We ran r²SCAN on the (311) surface of Na11CuC12O12N12 (C2) and found that its surface energy is 0.37 J/m^2. We ran r²SCAN on B20 PtAl(201) surface (P2_13) and found that its surface energy is 1.88 J/m^2. When Ni4PtO6(103) surface (Fddd) is calculated with r2SCAN+U, the surface energy is 1.22 J/m^2. When Sc2W5B7(131) surface (Cmcm) is calculated with r²SCAN, the surface energy is 2.94 J/m^2. When the (01-12) surface of Zn2SiO4 (R-3) is calculated with r²SCAN, the surface energy is 1.34 J/m^2. When HfGe(111) surface (Cmcm) is calculated with r²SCAN, the surface energy is 1.11 J/m^2. When Al5GeP4(11-23) surface (R3m) is calculated with r²SCAN, the surface energy is 0.96 J/m^2. When the (100) surface of Pd6PtAu2Cd9 (Cmmm) is calculated with r²SCAN, the surface energy is 1.03 J/m^2.